Simulation summary

r²SCAN+rVV10 run on bare, unpassivated NiSi(010) (space group No. 62, Pnma setting, b shortest), Hf atom (bonded to 4 N) of intact adsorbed Hf(NEtMe)4, adsorbed at an areal density of 0.44/nm² (remark: the thin slab distorts; the surface is metastable, as it has a lower form) finished: shortest bond length Hf-N = 2.06 Å, longest bond length Hf-N = 2.28 Å, height above the adsorbate-free surface's top heavy atom = 2.2 Å